Ti substitution for Sc at the coincidence-lattice interface between Al3Sc(111) and O-terminated α-quartz SiO2(0001), substitutional solute on the Sc sublattice at 0.6 Å from the interfacial plane, 0.87 nm² per solute, 3:4 supercell matching, rotation 30°, in-plane strain in SiO2 of 1.7% and 1.7% | DFT-r2SCAN (remark: not checked against measurements; an idealized interface, with no sites tried inside the SiO2; the partner has distorted; a lower structure may exist) | impurity segregation energy with respect to a substitutional lattice site in bulk Al3Sc (negative if bound) 0.99 eV
Co replacing Al at the Σ11(113)[1-10] symmetric tilt GB of L1_2-Al3Sc, 1.11 nm² per solute atom | RPBE (remark: not checked against measurements) | E_seg at the most stable segregation site, relative to a substitutional site in bulk Al3Sc (negative if bound) 0.21 eV